crystal & symmetry & system & theory & remark & result \\
\hline
trigonal Rb$_2$Hg$_7$ & #164 & at the r2SCAN equilibrium geometry & HSE06 + Boltzmann transport with a constant mean free path & not checked against measurements & transverse orbital magnetoresistance Δρ/ρ at Bλ = 100 T nm (averaged over three axes) 3.1 %; transverse orbital magnetoresistance Δρ/ρ at Bλ = 1000 T nm (averaged over three axes) 71 %; longitudinal orbital magnetoresistance Δρ/ρ at Bℓ = 100 T nm, averaged over three axes 1.3 %; longitudinal orbital magnetoresistance Δρ/ρ at Bℓ = 1000 T nm, averaged over three axes 22 % \\
octafluorocyclobutane adsorbed on Si(100)-(2×1), with one F on each dimer atom & - & coverage 0.85 per nm², intact & r2SCAN+rVV10 & - & nearest nonbonded approach of adsorbate C to surface F 2.82 Å; largest C-F bond length change, adsorbed minus free molecule 0.015 Å \\
gaseous SiH3(OEt) & - & name: ethoxysilane & ωB97M-V//ωB97X-D3(BJ) & - & oxygen 2p content of the orbital vacated by vertical electron removal 59 %; hydrogen 1s content of the orbital vacated by vertical electron removal 32 %; carbon 2p content of the orbital vacated by vertical electron removal 6 %; root-mean-square radius of the orbital emptied on vertical ionisation 1.6 Å \\
polar orthorhombic (Pca21) HfO2 with Ba on 3.12% of the cation sites and compensating vacancies on 1.56% of the O sites & - & clamped to the polar phase's (111) plane at +1% biaxial strain, in its own lowest orientation, one quasi-random Hf31BaO63 cell & HSE06 on r2SCAN+rVV10 geometries & not checked against measurements & calculated band gap (counting any defect levels) 5.59 eV \\